First-principles data

According to r2SCAN molecular dynamics, one impact of a neutral 5 eV H atom on single layer of WSe2 (along the surface normal, aim point offset 0.1 Å from the uppermost W atom, line of flight 1.84 Å from a top-layer Se and 1.87 Å from a second top-layer Se, substrate at 0 K, depths positive below the host's highest atom, negative above) (remark: one trajectory, not a mean) has a depth coordinate of the projectile at time 0.3 fs of -2.56 angstrom, a depth coordinate of the projectile at time 2.3 fs of -1.93 angstrom, a depth coordinate of the projectile at time 4.3 fs of -1.30 angstrom, a depth coordinate of the projectile at time 6.4 fs of -0.67 angstrom, a depth coordinate of the projectile at time 8.6 fs of -0.04 angstrom and a depth coordinate of the projectile at time 11.4 fs of 0.52 angstrom.